## Al(CH3)2Cl adsorbate on the aluminum-terminated (110) face of Al3Ti already covered by 17.1 additional aluminum atoms per square nanometer, in-plane cell area 1.4 nm²
optB88-vdW//rev-vdW-DF2 results
remark: the same calculation in rev-vdW-DF2 missed its lab check on clean surfaces
adsorbate binding energy (negative = attractive): -1.04 eV

## adsorbed atomic Cl on Al-terminated Al3Ta(110) precovered with 8.6 × 10¹⁴ C atoms/cm², in-plane cell area 1.4 nm²
RPBE//rev-vdW-DF2 results
remark: the same calculation in rev-vdW-DF2 missed its lab check on clean surfaces; the surface itself rearranges; the layer rearranges into a lower form than its reference; the layer has a lower arrangement that the search missed; may include a further rebuilding of the surface
adsorbate binding energy (negative = attractive): -4.36 eV

## SiH3(NMe2) adsorbed on diamond(111), with one H on each top C atom, 1.14 intact molecules per nm²
rev-vdW-DF2//r²SCAN+rVV10 results
remark: not checked against measurements
electronic adsorption energy ΔE_ads, exothermic negative: -0.37 eV

## Cl adatom on Ni/Si-terminated NiSi(111) pre-dosed with CO at 8.6 nm⁻², in-plane cell area 1.16 nm²
r²SCAN+rVV10//rev-vdW-DF2 results
remark: the same calculation in rev-vdW-DF2 missed its lab check on clean surfaces; the surface itself rearranges; the layer rearranges into a higher form than its reference, and a lower one may exist
adsorbate binding energy (negative = attractive): -3.42 eV
shift in adsorption energy vs. the clean surface (positive if weaker): 0.55 eV

## adsorbed O3 on Rh(211) bearing 1.7 preadsorbed 1,1,1,5,5,5-hexafluoroacetylacetonate (hfac) groups per nm², 1.78 nm² cell, hfac: hexafluoroacetylacetonate
r²SCAN+rVV10//rev-vdW-DF2 results
remark: the same calculation in rev-vdW-DF2 missed its lab check on clean surfaces; it may split as it lands; the layer has a lower arrangement that the search missed; the search may have missed a lower arrangement of the layer; the slab's lower magnetic state isn't used
adsorbate binding energy (negative = attractive): -3.28 eV

## cyclo[CH2CH2CH2CH2CH2CH2CHCH] adsorbed on Al/Cu-terminated θ-CuAl2(101)
rev-vdW-DF2 results
remark: this method missed its lab check
adsorbate binding energy (negative = attractive): -0.70 eV
formation energy relative to CH4(g) and H2(g): 6.16 eV

## GeH4 on Ge(100)-(2×1) with each dimer atom capped by a single H, 0.78 intact molecules per nm²
r²SCAN+rVV10 results
remark: not checked against measurements
electronic adsorption energy ΔE_ads, exothermic negative: -0.21 eV

## I-precovered Mo(321) (6.3 I per nm²) with adsorbed CH3OH, in-plane cell area 1.11 nm²
rev-vdW-DF2 results
remark: this method missed its lab check on clean surfaces
adsorbate binding energy (negative = attractive): -0.70 eV
shift in adsorption energy vs. the clean surface (positive if weaker): 0.34 eV

## SiI4 adsorbed on Co/Si-terminated CoSi2(110)
rev-vdW-DF2 results
remark: this method missed its lab check
adsorbate binding energy (negative = attractive): -1.26 eV
formation energy w.r.t. HI(g) + SiH4(g) + H2(g): -3.93 eV

## CH3CH(CH3)OH adsorbed on Ir(111) with a precoverage of 7.8 CO nm⁻², in-plane cell area 1.03 nm²
RPBE//rev-vdW-DF2 results
remark: the same calculation in rev-vdW-DF2 missed its lab check on clean surfaces; the layer rearranges into a higher form than its reference, and a lower one may exist
adsorbate binding energy (negative = attractive): 0.99 eV
shift in adsorption energy vs. the clean surface (positive if weaker): 0.96 eV

## OH on clean B3 (zinc-blende) ZnS(110), 0.82 intact molecules per nm²
r²SCAN+rVV10 results
remark: this method missed its lab check; the gap nearly closes, so it's sensitive to the cell and method
electronic adsorption energy ΔE_ads, exothermic negative: -1.24 eV

## iPrOH adsorbed on bare bixbyite In2O3(111), 0.56 intact molecules per nm²
RPBE-D3//r²SCAN+rVV10 results
electronic adsorption energy ΔE_ads, exothermic negative: -1.00 eV